We ran DFT (PBEsol) on Sc4Pt3 (P4/mmm, no. 123) and found that its net magnetization is 0.00 μB/atom.